DFT results

| compound | symmetry | system | method | remark | result |
|---|---|---|---|---|---|
| cobalt monosilicide | P213 | freestanding 0.88 nm thick membrane with (100) surface orientation, made, 16 atomic layers, both surfaces Co/Si-terminated and cut 0.87 Å above the next Co/Si plane, T = 300 K, transport along the higher-conductivity in-plane <100> direction | PBEsol + non-self-consistent spin-orbit coupling on rescaled r²SCAN geometries | not checked against measurements; functionals differ widely on its moments | ballistic conductance per width 4.65 G₀/nm; ballistic conductance per cross-sectional area 0.411 ×10¹⁵ S/m²; ratio to the bulk's ballistic conductance per area 5.53; ratio to the bulk's conductivity (at the same constant relaxation time) 4.64 |
| ruthenium monoaluminide | Pm-3m | freestanding 1.9 nm thick membrane with (110) surface orientation, made, slab of 9 atomic layers, ordered F adlayer (7.9 atoms/nm²) on the top surface, 300 K, transport along [1-10] | PBEsol on rescaled r²SCAN geometries | not checked against measurements | ballistic conductance per width 20.5 G₀/nm; ballistic conductance per cross-sectional area 0.839 ×10¹⁵ S/m²; ratio to the bulk's ballistic conductance per area 0.612; ratio to the bulk's conductivity (at the same constant relaxation time) 0.443 |
| PtAl | P213 | free-standing 0.24 nm thick (100) film, 2 atomic layers, both faces Al/Pt-terminated and cut 0.92 Å above the next Al/Pt layer, 300 K, current along the more conductive in-plane <100> axis | r²SCAN | not checked against measurements | ballistic conductance per width (Fermi level shifted by -0.2 eV) 3.94 G₀/nm; ballistic conductance per width (Fermi level shifted by -0.1 eV) 4.01 G₀/nm; ballistic conductance per width (Fermi level shifted by +0.1 eV) 4.13 G₀/nm; ballistic conductance per width (Fermi level shifted by +0.2 eV) 4.17 G₀/nm |
| molybdenum monophosphide | P-6m2 | freestanding 1.75 nm thick membrane with (0001) surface orientation, made, 11 atomic layers thick, Mo-terminated top and bottom, top side covered with 5.5 ordered O adatoms per nm², current in the [1-100] direction at 300 K | PBEsol + non-self-consistent spin-orbit coupling on rescaled r²SCAN geometries | not checked against measurements | ballistic conductance per width (Fermi level shifted by -0.2 eV) 12.6 G₀/nm; ballistic conductance per width (Fermi level shifted by -0.1 eV) 12.6 G₀/nm; ballistic conductance per width (Fermi level shifted by +0.1 eV) 12.1 G₀/nm; ballistic conductance per width (Fermi level shifted by +0.2 eV) 12.1 G₀/nm |
| Nb | Im-3m | free-standing 0.23 nm thick (110) film, 1 atomic layer, 300 K, current along [001] | RPBE on rescaled r²SCAN geometries | not checked against measurements | ballistic conductance per width (Fermi level shifted by -0.2 eV) 7.48 G₀/nm; ballistic conductance per width (Fermi level shifted by -0.1 eV) 7.70 G₀/nm; ballistic conductance per width (Fermi level shifted by +0.1 eV) 8.56 G₀/nm; ballistic conductance per width (Fermi level shifted by +0.2 eV) 8.79 G₀/nm |
| ruthenium monosilicide | Pm-3m | freestanding 0.42 nm thick membrane with (111) surface orientation, made, 5-atomic-layer slab, Si termination on both surfaces, 300 K, current ∥ [10-1] | PBEsol + non-self-consistent spin-orbit coupling on rescaled r²SCAN geometries | not checked against measurements | ballistic conductance per width (Fermi level shifted by -0.2 eV) 3.89 G₀/nm; ballistic conductance per width (Fermi level shifted by -0.1 eV) 4.16 G₀/nm; ballistic conductance per width (Fermi level shifted by +0.1 eV) 5.08 G₀/nm; ballistic conductance per width (Fermi level shifted by +0.2 eV) 3.96 G₀/nm |
| iridium | Fm-3m | freestanding 1.09 nm thick membrane with (110) surface orientation, made, slab of 8 atomic layers, ordered F adlayer (9.5 atoms/nm²) on the top surface, 300 K, transport along [1-10] | PBEsol on rescaled r²SCAN geometries | not checked against measurements; functionals differ widely on its moments | ballistic conductance per width (Fermi level shifted by -0.2 eV) 17.4 G₀/nm; ballistic conductance per width (Fermi level shifted by -0.1 eV) 17.3 G₀/nm; ballistic conductance per width (Fermi level shifted by +0.1 eV) 18.9 G₀/nm; ballistic conductance per width (Fermi level shifted by +0.2 eV) 19.8 G₀/nm |
| NiAl | Pm-3m | free-standing 0.61 nm thick (110) film, 3 atomic layers, 300 K, current along [001] | RPBE on rescaled r²SCAN geometries | not checked against measurements | ballistic conductance per width (Fermi level shifted by -0.2 eV) 7.80 G₀/nm; ballistic conductance per width (Fermi level shifted by -0.1 eV) 8.10 G₀/nm; ballistic conductance per width (Fermi level shifted by +0.1 eV) 9.70 G₀/nm; ballistic conductance per width (Fermi level shifted by +0.2 eV) 8.96 G₀/nm |
| Mo3Al | Pm-3n | free-standing 0.19 nm thick (100) film, 1 atomic layer, both faces Al/Mo-terminated, 300 K, current along the more conductive in-plane <100> axis | RPBE on rescaled r²SCAN geometries | not checked against measurements; functionals differ widely on its moments; very sensitive to the Fermi level | ballistic conductance per width (Fermi level shifted by -0.2 eV) 3.50 G₀/nm; ballistic conductance per width (Fermi level shifted by -0.1 eV) 3.67 G₀/nm; ballistic conductance per width (Fermi level shifted by +0.1 eV) 5.69 G₀/nm; ballistic conductance per width (Fermi level shifted by +0.2 eV) 5.54 G₀/nm |
| nickel monosilicide | Pnma | freestanding 0.77 nm thick membrane with (100) surface orientation, made, 12-atomic-layer slab, both surfaces Si-terminated, unrelaxed spacing of 0.87 Å to the subsurface Ni layer, ordered H adlayer (5.4 atoms/nm²) on the top surface, T = 300 K, transport along [010] | RPBE on rescaled r²SCAN geometries | not checked against measurements | ballistic conductance per width 6.55 G₀/nm; ballistic conductance per cross-sectional area 0.651 ×10¹⁵ S/m²; ratio to the bulk's ballistic conductance per area 1.16; ratio to the bulk's conductivity (at the same constant relaxation time) 0.603; ratio to the clean film's ballistic conductance (along the same crystal direction) 1.04 |
| Au | Fm-3m | free-standing 3.1 nm thick (111) film, 13 atomic layers, 300 K, current along [10-1] | RPBE on rescaled r²SCAN geometries | not checked against measurements | ballistic conductance per width 35.2 G₀/nm; ballistic conductance per cross-sectional area 0.865 ×10¹⁵ S/m²; ratio to the bulk's ballistic conductance per area 0.991; ratio to the bulk's conductivity (at the same constant relaxation time) 0.952 |
| titanium monoaluminide | P4/mmm | freestanding 0.7 nm thick membrane with (110) surface orientation, made, indices of the four-atom cell, 5 atomic layers, both faces Al-terminated, 300 K, current along [1-10] | RPBE on rescaled r²SCAN geometries | not checked against measurements; functionals differ widely on its moments | ballistic conductance per width 7.97 G₀/nm; ballistic conductance per cross-sectional area 0.869 ×10¹⁵ S/m²; ratio to the bulk's ballistic conductance per area 1.03; ratio to the bulk's conductivity (at the same constant relaxation time) 1.02; share of the ballistic conductance in the majority spin channel 54 % |
| Ru | P63/mmc | free-standing 2.35 nm thick (10-10) film, 20 atomic layers, both faces Ru-terminated and cut 0.78 Å above the next layer, 300 K, current along [1-210] | RPBE on rescaled r²SCAN geometries | not checked against measurements; functionals differ widely on its moments | ballistic conductance per width 36.8 G₀/nm; ballistic conductance per cross-sectional area 1.20 ×10¹⁵ S/m²; ratio to the bulk's ballistic conductance per area 0.839; ratio to the bulk's conductivity (at the same constant relaxation time) 0.659; share of the ballistic conductance in the better-conducting spin channel 50 % |
| CoSi2 | Fm-3m | free-standing 3.01 nm thick (110) film, 16 atomic layers, 300 K, current along [1-10] | r²SCAN | not checked against measurements | ballistic conductance per width (Fermi level shifted by -0.2 eV) 29.9 G₀/nm; ballistic conductance per width (Fermi level shifted by -0.1 eV) 27.9 G₀/nm; ballistic conductance per width (Fermi level shifted by +0.1 eV) 26.2 G₀/nm; ballistic conductance per width (Fermi level shifted by +0.2 eV) 24.5 G₀/nm |
| titanium disilicide | Fddd | freestanding 1.7 nm thick membrane with (001) surface orientation, made, axes chosen so that a < b < c, 8-atomic-layer slab, ordered oxygen overlayer on the upper surface, coverage 5.1 atoms nm⁻², 300 K, current in the [1-10] direction | PBEsol on rescaled r²SCAN geometries | not checked against measurements | ballistic conductance per width 9.63 G₀/nm; ballistic conductance per cross-sectional area 0.439 ×10¹⁵ S/m²; ratio to the bulk's ballistic conductance per area 0.704; ratio to the bulk's conductivity (at the same constant relaxation time) 0.443; ratio to the clean film's ballistic conductance (along the same crystal direction) 0.941 |
| TaAs | I41md | free-standing 0.67 nm thick (112) film, 6 atomic layers, unlike faces with the top one Ta-terminated, 300 K, current along [1-10] | RPBE on rescaled r²SCAN geometries | not checked against measurements; functionals differ widely on its moments | ballistic conductance per width 2.16 G₀/nm; ballistic conductance per cross-sectional area 0.245 ×10¹⁵ S/m²; ratio to the bulk's ballistic conductance per area 5.63; ratio to the bulk's conductivity (at the same constant relaxation time) 2.11; share of the ballistic conductance in the majority spin channel 44 % |